First-principles data

When Ge substituting for P (site 1 of 8) in In5Al3P8 (Cm) (1 in 16) is calculated with HSE, the computed occupied-unoccupied gap is 0.000 eV. When AlGaMgSe3Te (P1) is calculated with SCAN+rVV10 (remark: doubtful: the cell isn't fully relaxed), the E_form is -0.88 eV per atom. We ran r²SCAN+rVV10 on the (11-20) surface of KZnP (P-6m2) (12.1 Å film) and found that its surface formation energy is 0.71 J/m2. We ran HSE on the (001) surface of TiTa6W5 (Immm) (13.6 Å film) and found that its near-Fermi-level density of states (DOS, window half-width ≈ 0.2 eV) is 0.713 states/eV per atom. When Br3Cs2F2I (I4mm) is calculated with PBEsol+D3(BJ) (remark: doubtful), the orientationally averaged effective hole mass (harmonic average) is 2.015 m₀. We ran BEEF-vdW on a neutral vacant silicon site (VSi) in GePt4Si (P4/mmm) (24-atom supercell, referenced to the pure elements) and found that its formation enthalpy is 2.76 eV. When K substituting for Sr in SrBi2O4 (C2/m) (1 in 4) is calculated with HSE06+D3(BJ), the substitution energy is 5.14 eV. When ZnSe (C222) is calculated with HSE, the median of the optical transition energies is 5.542 eV. When the (11-20) surface of Mn2Rh3Sb (P-3m1) (8.7 Å film) is calculated with HSEsol, the computed VBM–CBM gap is 0.00 eV. We ran r²SCAN on selenium incorporated on the bismuth sublattice (SeBi) in a sheet of BiCuZn (on 1 of 8 sublattice sites) and found that its substitution energy is -0.68 eV. When neutral interstitial nitrogen (N_i) in Ag2CaGa2 (P4/nmm) (30-atom supercell, referenced to the pure elements) is calculated with PET-MAD-S 1.6 (machine-learned potential), the formation enthalpy is 0.42 eV. When neutral antisite lanthanum on the zirconium sublattice (LaZr) in CrLaN4Zr2 (P21/m) (32-atom supercell) is calculated with MS1 (remark: doubtful: differences from other cells or methods may come from unequal k-meshes, smearings or other settings), the largest single-site spin moment (m_max) is 1.734 μB. When the (001) surface of LiYF4 (I41/a) (8.0 Å film) is calculated with GW (G₀W₀@r²SCAN) (remark: doubtful), the computed min. direct gap is 11.33 eV. In the lab, bulk LiYF4 (I41/a) shows a band gap of 10.48 eV. When Sc substituting for Zr (15-fold site) in Zr3AlN (Cmcm) (1 in 18) is calculated with SOGGA, the substitution energy is 0.18 eV. When Ce4CuGa6Pd8Pt (I-42m) is calculated with GGA-PBEsol, the largest single-site spin moment (m_max) is 0.505 μB and the ΔE_mix vs. P-4m2 Ce2Pd4CuGa3 and P-4m2 Ce2Pd4PtGa3 is -1.202 meV per atom. We ran PBEsol+D3(BJ)-ATM on the (010) surface of KNa2P (Pmmn) (9.6 Å film) and found that its EA is 2.12 eV. When a neutral V vacancy in VWCr2 (P4/mmm) (32-atom cell, from the pure elements) is calculated with GGA-PBEsol, the formation enthalpy is 4.62 eV. When a (11-20)-oriented GaSe2Y surface (R-3m) (8.1-Å-thick slab) is calculated with BEEF-vdW, the computed VBM–CBM gap is 1.27 eV. When a neutral vacant platinum site (VPt) in Cu6PtZn (P4/mmm) (32-atom supercell, referenced to the pure elements) is calculated with r²SCAN, the formation enthalpy is 2.12 eV. We ran WC on Sc2PdPt3Zn3 (Cm) (remark: doubtful: it includes the strain energy of another functional's geometry) and found that its ΔE_mix vs. C2/m Sc2Pt4Zn3 and C2/m Sc2Pd4Zn3 is -6.020 meV per atom. We ran HSE on a neutral vacant silver site (VAg) in Ag3BaTe3 (R-3) (28-atom supercell) and found that its near-Fermi-level density of states (DOS, window half-width ≈ 0.4 eV) is 0.601 states/eV per atom. When Ga3NPSb (Imm2) is calculated with HSE, the near-Fermi-level density of states (DOS, window half-width ≈ 0.2 eV) is 0.154 states/eV per atom. When Be17Ta2 (R-3m) is calculated with TM, the near-Fermi-level density of states (DOS, window half-width ≈ 0.4 eV) is 0.174 states/eV per atom. We ran r²SCAN+rVV10 on a (100)-oriented BaCaP2Zn surface (Cmc21) (8.3-Å-thick slab) and found that its surface formation energy is 1.06 J/m2. We ran HISS on a (100)-oriented GaSc surface (Cmcm) (15.8-Å-thick slab) and found that its near-Fermi-level density of states (DOS, window half-width ≈ 0.2 eV) is 0.614 states/eV per atom. When a neutral vacant tin site (VSn) in PPt5Sn (P4/mmm) (28-atom supercell) is calculated with GGA-PBEsol, the near-Fermi-level density of states (DOS, window half-width ≈ 0.4 eV) is 0.276 states/eV per atom. We ran r²SCAN on a neutral vacant cobalt site (VCo) (next to 9 Co and 3 Zn) in Co3Zn (P-6m2) (zinc-rich, 36 atoms/cell) and found that its formation enthalpy is 1.64 eV. We ran PBEsol+DMFT on a (100)-oriented CoIr2Zn surface (I-4m2) (3.7-Å-thick slab) and found that its largest paramagnetic-state d-shell local moment at long times is 0.875 μB, its highest instantaneous on-site magnetic moment of the d electrons is 1.651 μB and its quasiparticle mass enhancement is 1.824. When ZrTiPd6 (P63/mmc) is calculated with HISS, the volume per atom is 15.2 Å³ per atom. We ran PET-OMAD-S (machine-learned potential) on C2Sc5Y (C2/m) and found that its volume per atom is 19.7 Å³ per atom. When Ir2TiV6Zr3 (R3m) is calculated with r²SCAN, the E_form is -0.46 eV per atom. When a neutral vacant gold site (VAu) in AgAu2InSb2 (P-4m2) (24-atom supercell) is calculated with GAM, the near-Fermi-level density of states (DOS, window half-width ≈ 0.4 eV) is 0.403 states/eV per atom.